Formula & System & Method & Remark & Result \\
\hline
Pca21-phase HfO$_{2}$ doped with 6.25% Al and 3.12% Si (cation-site basis) and containing 1.56% compensating O vacancies (O-site basis) & fully relaxed Hf$_{29}$Al$_{2}$SiO$_{63}$ supercell, one special quasi-random structure & DFT-PBEsol & - & mean static dielectric constant at fixed strain 27.2; static dielectric constant along the long a axis at fixed strain 20.0; static dielectric constant along b at fixed strain 26.9; static relative permittivity ε$_{r}$ along the polar c-axis at constant strain 34.6 \\
monoclinic ZrO$_{2}$, space group P21/c, doped with barium (9.38% of cation sites) and containing 4.69% compensating oxygen vacancies & fully relaxed Zr$_{29}$Ba$_{3}$O$_{61}$ supercell, one special quasi-random structure & DFT-PBEsol & - & mean static dielectric constant at fixed strain 21.5; lowest principal static dielectric constant at constant strain 18.0; intermediate principal clamped static permittivity ε^S 23.0; highest principal component of the static clamped-strain permittivity 23.6 \\
anatase-phase TiO$_{2}$ with 2 Ga substituted for Ti and 1 O atom removed in a cell of 16 formula units & lowest-energy configuration found, relaxed to zero stress, space group P2/m, parent anatase axes with a ≤ b, single domain at 0 K and constant strain & r2SCAN+rVV10 with PBEsol's Born charges and ε∞ & this method missed its lab check; its symmetry isn't settled & isotropic average of the static dielectric tensor 37.4; static k-value in the a direction 38.5; ε$_{b}$(0) 50.8; zero-frequency relative permittivity for E ∥ c 22.9 \\
monoclinic (P21/c) HfO2 with Pb on 6.25% of the cation sites and compensating vacancies on 3.12% of the O sites & stress-free, one quasi-random Hf30Pb2O62 cell & DFT-PBEsol & - & mean static dielectric constant at fixed strain 19.4; lowest principal static dielectric constant at constant strain 16.7; intermediate principal clamped static permittivity ε^S 20.0; highest principal component of the static clamped-strain permittivity 21.7 \\